Computed values

OFR2 run on Pt₂S₆V (space group #164), at 2 GPa finished: density of states within about 0.2 eV of the Fermi energy = 0.307 states/eV per atom, spin polarization near the Fermi level = 68.00 %, largest single-site spin moment (m_max) = 1.334 μ_B
DFT-HSE06 run on HoNaO₂ (space group #166) finished: computed band-gap energy = 5.62 eV
PET-OMAD-S (machine-learned potential) run on Al₅AsN₃P (space group #160) finished: volume = 14.2 Å3/atom
PBEsol+DMFT run on CoMoPt₂ (space group #63) finished: long-time d-shell moment in the paramagnet (maximum over sites) = 0.544 μ_B, largest instantaneous d-shell magnetic moment = 1.792 μ_B, effective mass enhancement = 1.477